1. amorphous InGaZnO4 (cooled at 270 K/ps), O atom (neighbours Ga at 1.93 Å (which has 4 O), Ga at 2.00 Å (6 O), In at 2.23 Å (5 O), In at 2.55 Å (5 O); 2.48 Å from the defect) at an O vacancy (charge 0; the missing O was bonded to 1 In, 1 Ga and 2 Zn; nearest metals Zn at 1.8 Å, Ga at 1.9 Å, In at 2.0 Å, Zn at 2.5 Å and Zn at 3.7 Å): DFT (r2SCAN) (remark: not checked against measurements; a learned potential made the glass; with the core hole its sign may differ) initial-state O 1s binding-energy shift (relative to its element's mean in the defect-free film) -0.05 eV, initial-state O 1s binding-energy shift (relative to the same atom without the defect) 0.44 eV
2. gaseous WCl3Br2⁺, singlet, cation of: dibromotrichlorotungsten: ωB97X-D3(BJ) Hirshfeld charge on the W atom 0.59 e, least positive Hirshfeld charge on one Cl atom 0.02 e, most positive Hirshfeld charge on one Cl atom 0.07 e, Hirshfeld charge on each Br atom 0.15 e
3. α-Al2O3, Al-site C, charge state -1, C3 symmetry: DFT (r2SCAN) (remark: further local modes may be missing) mean distance from C to 3 O neighbours (for the defect's C) 1.504 Å, net spin moment 0 μB
4. cubic RuAl in No. 221, Ru self-interstitial: PBEsol + defect scattering theory (remark: not checked against measurements; may not be converged with the cell's size; a host atom left its site as it relaxed) residual resistivity in the dilute limit 20.4 μΩ cm per at.%
5. unimolecular decomposition CrOCl3⁻ → O⁻ + CrCl3 in vacuum: ωB97M-V//ωB97X-D3(BJ) (remark: not checked against measurements; unsure, as CCSD(T) disagrees) dissociation energy at 0 K 6.69 eV
6. gas-phase reaction Mg(iPr-amd)2 + NH3 → Mg(NH2)(iPr-amd) + HiPr-amd, iPr-amd: N,N'-diisopropylacetamidinato: transition-state theory on ωB97M(2)//PBE0-D3(BJ) (remark: not checked against measurements; the saddle lies below the separated products; the reactants first form a complex; the barrier from the reactants' complex may be much higher) log10 of the rate per molecule in s⁻¹ under 100 Pa of the co-reactant (200 °C) -2.9, log10 of the rate per molecule in s⁻¹ under 100 Pa of the co-reactant (300 °C) -0.5, log10 of the rate per molecule in s⁻¹ under 100 Pa of the co-reactant (400 °C) 1.2
7. Ta in place of one Rh atom 1.8 Å below the Rh(100) surface: rev-vdW-DF2 height of Ta above the clean surface's top atoms -1.74 Å, displacement of Ta from the lattice site 0.08 Å, distance from Ta to the nearest Rh 2.62 Å, Bader charge of Ta 1.48 e, largest displacement of a host atom 0.04 Å
8. one additional Mg atom in an amorphous SiO2 network carrying one OH group per six Si atoms, net charge +1, Fermi energy at midgap, cell average over ground-state sites: r²SCAN+rVV10 on r²SCAN geometries (remark: not checked against measurements; the glass is a bond-switching model) solution energy (against bulk Mg) -0.08 eV, solution energy (against a free Mg atom) -1.89 eV
9. Ba-doped SrTiO3 perovskite (4 Ba replacing Sr per 8 f.u.), one quasi-random cell, (001) film at -2% biaxial strain, space group P42mc, pseudocubic axes a ≤ b: DFT-LDA (remark: not checked against measurements; for one orientation of the dopants; omits the quantum motion that keeps real SrTiO3 non-polar; includes local shifts around the defects) mean polar displacement of Ti along a 0.000 Å, mean polar displacement of Ti along b 0.000 Å, mean polar displacement of Ti along c 0.156 Å
10. reaction H2O* + O* → 2 OH* on Ru/Si-terminated CsCl-type RuSi(110): rev-vdW-DF2 O-H distance in the transition state (breaking bond) 1.18 Å, H-O distance in the transition state (forming bond) 1.29 Å, magnitude of the transition state's imaginary frequency (rigid slab) 727 cm-1, net Bader charge on the adsorbate in the transition state -1.48 e, zero-point correction to the forward barrier -0.09 eV
11. isolated neutral Ge–Lu diatomic system, lowest state found, impact parameter b = 0, vs. E_cm: scalar-relativistic Hartree-Fock (remark: not checked against measurements) distance of closest approach (at 1000 eV) 0.660 Å, distance of closest approach (at 3000 eV) 0.4834 Å
12. the gas-phase dissociative electron attachment e⁻ + BClI → BCl + I⁻: ωB97M-V//ωB97X-D3(BJ) (remark: not checked against measurements) thermochemical threshold energy at 0 K -1.24 eV
13. hydroxylated monoclinic HfO2(-111) surface with terminal and bridging OH densities of 2.3 and 2.3 nm⁻², respectively, reaction O-H* + SiMe2(NMe2)2 → O-SiMe2(NMe2)* + HNMe2 (first ligand exchange), lateral cell area of 1.31 nm²: r²SCAN+rVV10 (remark: not checked against measurements) adsorption energy before reaction (negative if bound) -1.40 eV, reaction energy (from the separated reactants to the separated products, at the best site found) -1.78 eV
14. RhSi in P213, Si on Rh's site: PBEsol + dilute-defect thermodynamics (remark: not checked against measurements) effective (Arrhenius) formation energy at 300 °C (stoichiometric crystal) 3.81 eV, effective (Arrhenius) formation energy at 300 °C (0.2 at.% excess Rh) 5.79 eV, effective (Arrhenius) formation energy at 300 °C (0.2 at.% excess Si) 1.18 eV
15. one Li atom on free-standing monolayer h-BN with a six-atom hole (one ring), where it lands, in a periodic sheet of 66 atoms: r²SCAN+rVV10 highest filled level relative to the vacuum (on the atom's side) -4.61 eV, lowest empty level relative to the vacuum (on the atom's side) -2.81 eV
16. wurtzite GaN in No. 186, pair made of Ga-site B and the N self-interstitial, charge +1, spin 1, about Cs symmetry, nucleus: Ga with 4 N at 1.89 to 2.12 Å, 2.12 Å from the atom with the most spin: hybrid DFT (HSE06) (remark: the isotropic part lacks core polarization) isotropic ⁶⁹Ga hyperfine coupling a 2.30 MHz, axial ⁶⁹Ga hyperfine coupling b (A∥ = a + 2b) 3.40 MHz